Simulation summary

crystal & space group & functional & calculated E$_{gap}$ [eV] \\
\hline
BeF$_4$Rb$_2$ & No. 62 & r²SCAN+rVV10 & 7.94 \\